DFT results

caesium sulphide (0001) surface [P6_3/mmc, no. 194] by HSE06, as a correction to r2SCAN+rVV10 -> ionisation energy calculated with HSE06 2.13 eV, E_vac − E_CBM (HSE06, most stable face) -0.88 eV
CsTl3Mo2O8 (0001) surface [P-3m1, no. 164], against: GaAs by HSE06, as a correction to r2SCAN+rVV10 (remark: the crystal distorts in a learned potential) -> ionisation energy calculated with HSE06 6.02 eV, E_vac − E_C (HSE06) 1.95 eV
GaNHF (0001) surface [P-3m1, no. 164] by HSE06, as a correction to r2SCAN+rVV10 -> ionisation energy calculated with HSE06 12.49 eV, E_vac − E_CBM (HSE06, most stable face) 8.41 eV
Y2Zr2O7 [Fd-3m], (211) surface, against: GaAs by HSE06, as a correction to r2SCAN (remark: a learned potential puts a cut that couldn't be used 0.30 J/m² lower) -> ionisation energy calculated with HSE06 5.82 eV, E_vac − E_C (HSE06) 1.40 eV
Pb3Zr2TiO12 (010) surface [P2/c, no. 13] by HSE06, as a correction to r2SCAN+rVV10 (remark: about 0.9 eV less on a face of like energy) -> ionisation energy calculated with HSE06 8.30 eV, E_vac − E_C (HSE06) 6.40 eV
Bi2Mn(TeO6)(SeO4)2 (0001) surface [P-31c, no. 163] by HSE06, as a correction to r2SCAN+rVV10 -> ionisation energy calculated with HSE06 10.18 eV, E_vac − E_CBM (HSE06, most stable face) 7.23 eV
CaBi2O6 (0001) surface [P-31m, no. 162] by HSE06, as a correction to r2SCAN+rVV10 -> ionisation energy calculated with HSE06 7.26 eV, E_vac − E_CBM (HSE06, most stable face) 4.61 eV
copper aluminum telluride (010) surface [Pna2_1, no. 33] by HSE06, as a correction to r2SCAN+rVV10 -> ionisation energy calculated with HSE06 5.44 eV, E_vac − E_CBM (HSE06, most stable face) 3.30 eV
La3ZnAlSeS6 (10-10) surface [P6_3, no. 173] by HSE06, as a correction to r2SCAN+rVV10 -> ionisation energy calculated with HSE06 5.82 eV, E_vac − E_C (HSE06) 2.75 eV
LuYCu2O4 (10-14) surface [R-3m, no. 166], against: GaAs by HSE06, as a correction to r2SCAN+rVV10 -> ionisation energy calculated with HSE06 5.33 eV, E_vac − E_C (HSE06) 1.35 eV
cadmium chloride hydroxide (10-10) surface [P6_3mc, no. 186], against: Si by HSE06, as a correction to r2SCAN+rVV10 -> ionisation energy calculated with HSE06 8.38 eV, E_vac − E_C (HSE06) 4.32 eV
Pb2SnO4 [Pbam], (001) surface, atoms: as cut, against: water by HSE06, as a correction to r2SCAN+rVV10 -> ionisation energy calculated with HSE06 5.73 eV, E_vac − E_C (HSE06) 2.59 eV